HSE06 run on ZnTe (space group F-43m), As on Zn's site, charge +1 (remark: from a small supercell, whose images affect the defect strongly) finished: arsenic–tellurium distance for the 4 closest tellurium neighbors = 2.78 Å, As–Te stretching force constant for the 4 nearest Te neighbors = 3.3 eV/Å²
HSE06 ΔSCF on r2SCAN geometries run on a-In–Ga–Zn–O with cation ratio In:Ga:Zn = 1:1:4, defect-free quenched configuration #6 (remark: such values missed their lab check; a learned potential made the glass) finished: shift in mean XPS binding energy difference (O 1s − In 3d), referenced to crystalline In2O3 = 0.05 eV, shift of the average ΔBE (O 1s − Ga 2p) from its value in crystalline β-Ga2O3 = -0.14 eV, shift in mean XPS binding energy difference (O 1s − Zn 2p), referenced to crystalline ZnO = -0.19 eV
r2SCAN-D4/SMD//B3LYP-D4 with no outer waters run on aqueous conversion of [Pb(C6H6O7)(H2O)5] (distorted pentagonal pyramidal, singlet, ligand bound by 1 carboxyl O, protonated at alcohol O and carboxyl O) to [Pb(C6H6O7)] (trigonal pyramidal, singlet, ligand bound by 1 alcohol OH and 2 carboxyl O, protonated at carboxyl O and coordinated alcohol O), balanced by liquid water; ligand, in any protonation state: citrate (remark: not checked against measurements) finished: change in standard Gibbs free energy at 25 °C = -8.1 kJ/mol
HSE06 on r2SCAN geometries run on amorphous oxide of Ga and Zn in the atomic ratio 2:1, Ga atom (bonded to 4 O; 3.09 Å from the defect) at an O vacancy (charge +2; the missing O was bonded to 3 Ga; nearest metals Ga at 2.3 Å, Ga at 2.4 Å, Ga at 2.7 Å, Zn at 2.9 Å and Ga at 3.1 Å) (remark: such values missed their lab check; a learned potential made the glass; includes a lasting rearrangement of the glass) finished: quadrupole interaction constant C_Q of the ⁷¹Ga nucleus = 15.4 MHz
DD-PBE0 on HSE06 geometries run on m-HfO2, pair made of Hf-site Sn and a Li interstitial (Sn(Hf)–Li(i)), charge 0, spin 1/2, about C1 symmetry, nucleus: Li with 5 O at 1.84 to 2.22 Å, 1 Sn at 2.40 Å and 2 Hf at 2.66 to 2.82 Å, part of the defect, 2.4 Å from the atom with the most spin (remark: this charge is never the stable one) finished: a_iso(⁷Li) = 6.94 MHz, axial component b of the ⁷Li hyperfine tensor (A∥ = A_iso + 2b) = 1.83 MHz, ⁷Li quadrupolar coupling constant CQ = 0.18 MHz, Voronoi spin population of the atom = 0.024 electrons
r2SCAN on r2SCAN+rVV10 geometries run on bare Rh(111), surface Rh atom (bonded to 9 Rh, and to C and Ru of the adsorbate; 0.3 Å above the adsorbate-free surface's top heavy atom) beside intact adsorbed RuCp2, coverage 1.01 per nm² (remark: partly dissociated, with a bond stretched by over 18%; at best metastable, as a reacted form is lower) finished: Rh Bader charge (ground state) = 0.04 e, Bader charge of Rh with the core hole (hole charge included) = -0.08 e
HSE06 run on ZrHfO4 (space group Pc, no. 7), pair made of Hf-site Al and Zr-site La (Al(Hf)–La(Zr)), polar orthorhombic phase, Hf and Zr in alternate (001) planes, charge -1, spin 1/2, about C1 symmetry, nucleus: O with 1 Al at 1.87 Å, 1 O at 2.11 Å, 1 Zr at 2.14 Å and 1 La at 2.50 Å, with the most spin (remark: this charge is never the stable one) finished: isotropic ¹⁷O HFCC = -59.3 MHz, ¹⁷O anisotropic hfi parameter (A∥ − a)/2 = -79.0 MHz, ¹⁷O quadrupole coupling constant = -7.61 MHz, asymmetry of the EFG tensor = 0.59, Voronoi spin population of the atom = 0.491 electrons, l = 0 projected spin population in the atom's PAW sphere = 0.011 electrons
r2SCAN+rVV10 run on otherwise hydrogen-covered (110) surface of silicon, reaction SnH3* + H* → SnH2* + H2(g) (elimination from an adsorbed fragment; the group's H leaves with the other site's H) at two bonded surface atoms (Si-SnH3 and Si-H), slab area 1.25 nm² per cell finished: H···H distance at the TS (bond formation) = 0.80 Å, TS bond length of the scissile Sn-H bond = 2.38 Å, TS bond length of the scissile Si-H bond = 2.30 Å
HSE06//r2SCAN+rVV10 run on pristine monoclinic WO3(001) slab after adding 1.8 HF per nm² as adsorbate, removal of one surface atom as H2O(g), 1.08 nm^2 surface supercell (remark: not checked against measurements; an upper bound) finished: energy of removal at the most favourable site found, using surface ligands where any are needed = 0.98 eV
r2SCAN run on amorphous oxide of In and Zn in the atomic ratio 1:5, In atom (bonded to 6 O; 3.91 Å from the defect) at an O vacancy (charge +2; the missing O was bonded to 4 Zn; nearest metals Zn at 1.9 Å, Zn at 2.0 Å, Zn at 2.1 Å, Zn at 2.9 Å and Zn at 3.3 Å) (remark: such values missed their lab check, which had only other elements; a learned potential made the glass; the sign means little, as η is near 1) finished: ¹¹⁵In quadrupolar coupling constant C_Q = 100 MHz, asymmetry ηQ of the quadrupole coupling tensor = 1
r2SCAN run on a-In–Ga–Zn–O with cation ratio In:Ga:Zn = 5:1:6, In atom (bonded to 5 O; 2.95 Å from the defect) at interstitial H (charge +1; as a hydroxyl; nearest metals Zn at 2.4 Å, Ga at 2.5 Å, In at 2.7 Å, In at 2.7 Å and In at 3.0 Å) (remark: not checked against measurements; a learned potential made the glass; includes a lasting rearrangement of the glass; without the cell's charged background, about 0.2 eV higher per unit of positive charge; with the core hole its sign may differ) finished: initial-state contribution to the In 1s binding energy shift from the average over In atoms in the defect-free film = -0.18 eV, initial-state indium 1s core-electron binding energy minus that of the same atom without the defect = 0.13 eV
HSE06 ΔSCF on r2SCAN geometries run on amorphous In-Ga oxide (In:Ga = 2:1), O atom (of a hydroxyl; neighbours In at 2.18 Å (which has 4 O), In at 2.23 Å (6 O), In at 2.32 Å (7 O); H at 0.980 Å; 0.98 Å from the defect) at interstitial H (charge -1; as a hydroxyl; nearest metals In at 2.6 Å, In at 2.8 Å, In at 2.8 Å, In at 2.8 Å and Ga at 2.8 Å) (remark: a learned potential made the glass; metals trap two of the electrons, and in HSE06 such forms are almost never as stable as charge +1; includes a lasting rearrangement of the glass; without the cell's charged background, about 0.2 eV higher per unit of positive charge) finished: O 1s XPS binding energy shift vs. the mean over O atoms in the defect-free film = 0.62 eV
HSE06 run on an O vacancy near the interface of SiO2 on the polar faces of 4H-SiC (model 3), 3.2 Å into the amorphous SiO2 from interface 1, the Si face, (0001), of 4H-SiC against SiO2, at a site bonded to 2 Si (remark: one site in one model; one charge is only metastable; this method missed its lab check; includes rebonding) finished: ΔQ = (Σ mi ΔR_i²)^½ between charge states 0 and -2 = 11.2 amu^½ Å
a mean-field microkinetic model on r2SCAN+rVV10//rev-vdW-DF2 (worse than guessing on published processes) run on Ru thermal ALD on Ru(0001) with Ru(chd)(CO)3 as the precursor and (CH3)2NNH2 as the co-reactant, doses: 10 Pa for 2 s then 100 Pa for 10 s, with 5 s purges, chd: 1,3-cyclohexadiene (remark: this model missed its lab check; the model has no sink for the precursor's carbon, so any that stays limits growth; unlimited, CVD-like growth from an endless supply of gas, with solid C favoured; not yet steady) finished: net growth per cycle (GPC) of Ru at 200 °C = 17 atoms/nm², net growth per cycle (GPC) of Ru at 300 °C = 110 atoms/nm²
rev-vdW-DF2//r2SCAN+rVV10 run on (0001) LaF3, ligand transfer F* + SOCl2 → Cl* + SOFCl, which hands Cl to a top La atom (originally bonded to 9 F), 1.33 nm^2 surface supercell (remark: r2SCAN+rVV10 missed its lab check on barriers; a lower path may exist) finished: reaction barrier with respect to the adsorbed reactant = 1.54 eV, transition-state energy vs. reactants at infinite separation = 0.93 eV, reverse activation barrier relative to the adsorbed products = 1.40 eV, effective barrier including desorption, defined as the largest rise from any state to a later state = 1.54 eV
HSE06 run on diamond (C), Ni substitutional (Ni(C)), charge 0, spin 1, about C3v symmetry, nucleus: C with 4 C at 1.51 to 1.55 Å, 2.61 Å from the atom with the most spin, mean of 3 alike finished: ¹³C hyperfine tensor eigenvalue with the smallest absolute value = 2.79 MHz, intermediate-magnitude principal value of the ¹³C hyperfine tensor = 3.19 MHz, largest-magnitude principal component of the carbon-13 HFC tensor = 5.59 MHz, core-polarization correction to the ¹³C Fermi-contact hyperfine coupling = -0.61 MHz
r2SCAN+rVV10 run on bare GaN(10-10), band of the Ga-Cl stretch of Cl bonded to Ga (one mode per cell) at the reacting site after the step MoO2Cl2 → MoO2Cl* + Cl*, 1.0 nm² cell (remark: not checked against measurements; the product may have lower forms) finished: integrated IR absorption intensity per cell, polarised along the surface normal = 9.7 km/mol
r2SCAN run on cubic ScAl3 (space group Pm-3m, no. 221), L1_2, 4 GPa constant pressure, tensile load along [111], other stress components relaxed, stress and strain referenced to the state under pressure (remark: past the first instability in r2SCAN) finished: true tensile stress σ at ε = 32.5% = 19.8 GPa
r2SCAN run on cubic TiC (space group Fm-3m, no. 225), In in solid solution, Δμi ≤ 0 and vacancy E_f ≥ 0 as the only bounds on the rich limits, no limits from other compounds (remark: not checked against measurements) finished: Q_int (equilibrium, Ti-rich, from the most stable site) = 8.10 eV, Q_int (equilibrium, C-rich, from the most stable site) = 8.79 eV
r2SCAN run on amorphous oxide of Ga and Zn in the atomic ratio 1:5, Zn atom (bonded to 4 O; 3.00 Å from the defect) at an O vacancy (charge 0; the missing O was bonded to 2 Ga and 1 Zn; nearest metals Ga at 1.5 Å, Ga at 1.5 Å, Zn at 2.1 Å, Zn at 3.0 Å and Zn at 3.4 Å) (remark: such values missed their lab check; a learned potential made the glass) finished: zinc-67 quadrupolar coupling C_Q = 46.6 MHz, asymmetry ηQ of the quadrupole coupling tensor = 0.32
r2SCAN run on a-In–Ga–Zn–O with cation ratio In:Ga:Zn = 2:1:3, O atom (bonded to 2 In and 2 Zn; 3.80 Å from the defect) at an O vacancy (charge +2; the missing O was bonded to 2 In and 2 Zn; nearest metals Zn at 2.1 Å, In at 2.3 Å, In at 2.3 Å, Zn at 2.4 Å and Zn at 3.5 Å) (remark: not checked against measurements; a learned potential made the glass; without the cell's charged background, about 0.2 eV higher per unit of positive charge; with the core hole its sign may differ) finished: initial-state contribution to the O 1s binding energy shift from the average over O atoms in the defect-free film = -0.05 eV, initial-state oxygen 1s core-electron binding energy minus that of the same atom without the defect = -0.09 eV
HSE06 run on B-Nb2O5 (space group C2/c, no. 15), O-site B (B(O)), Wyckoff position 8f, coordinated by 2 Nb at 1.94 Å on average, all Δμ = 0 (remark: a lower state may be missing; not checked against measurements) finished: formation energy at the VBM for charge state +4 = -9.81 eV
ωB97M-V/SMD//B3LYP-D4 run on Si–N bond-breaking step in the wet etching of SiCN (modeled by the Si(CH3)2(NH2)-NHSiH3 cluster) by aqueous HO2⁻ with retention of the etchant's O–O bond, microsolvated by 3 extra waters, 1 mol/L etchant, associative route, not the most favorable path found (remark: this method missed its lab check; ωB97M-V's Si-N barriers are far below those from measured etch rates) finished: maximum Gibbs energy rise from the reactants or any minimum to a later transition state at 25 °C = 82.2 kJ/mol
r2SCAN run on amorphous oxide of In and Zn in the atomic ratio 1:1, Zn atom (neighbours O at 1.91, 1.95 and 1.99 Å; H at 1.64 Å; nearest metal Zn at 2.62 Å; 1.64 Å from the defect) at interstitial H (charge -1; as H on metal; nearest metals Zn at 1.6 Å, Zn at 1.7 Å, In at 3.3 Å, Zn at 3.5 Å and In at 3.6 Å) (remark: such values missed their lab check; a learned potential made the glass; usually not the lowest form at this charge) finished: zinc-67 quadrupolar coupling C_Q = 13.2 MHz, asymmetry ηQ of the quadrupole coupling tensor = 0.68